amorphous InGaZnO4 of low density (5.24 g/cm³), Zn atom (bonded to 3 O at 1.84 to 1.95 Å), defect-free, quenched sample 5 / r2SCAN with semicore states (remark: such values missed their lab check; a learned potential made the glass) / ⁶⁷Zn quadrupolar coupling constant C_Q 53.6 MHz